First-principles data

Cd6SSe3Te2 (space group Pm, No. 6), substitutional Bi on the Te site (Bi_Te) (site 1 of 2), 1 out of 8 by r2SCAN+D3(BJ) (remark: doubtful: it includes the strain energy of another functional's geometry) → substitution energy 2.11 eV
Pt6CuSb (space group Fm-3m, No. 225), substitutional Ge on the Sb site (Ge_Sb), 1 out of 4 by DFT-PBEsol → substitution energy -0.48 eV
LaCu2Sb2 (space group Cmme, No. 67), substitutional Pb on the Sb site (Pb_Sb) (5-fold site), 1 out of 12 by OFR2 (remark: doubtful: it includes the strain energy of another functional's geometry) → substitution energy 0.68 eV
Na3ScF6 (space group P21/c), Cl substituting for F (site 1 of 3), 1 in 24 by hybrid DFT (HSE06) → substitution energy 2.64 eV
cooperite (platinous sulfide), substitutional Zr on the Pt site (Zr_Pt), 1 out of 16 by optB88-vdW (remark: doubtful: it includes the strain energy of another functional's geometry) → substitution energy -1.74 eV
Mg3Sc9O2 (space group P-3m1, No. 164), substitutional Ni on the Mg site (Ni_Mg) (site 1 of 2), 1 out of 6 by r2SCAN+rVV10 → substitution energy -0.02 eV
Na3B20 (space group P2/m), C substituting for B (site 2 of 6), 1 in 40 by SG4 (remark: doubtful: it includes the strain energy of another functional's geometry) → substitution energy -0.76 eV
Mg2C3 (space group C2/m), Li substituting for Mg, 1 in 24 by SCAN+rVV10 (remark: doubtful: it includes the strain energy of another functional's geometry) → substitution energy 0.72 eV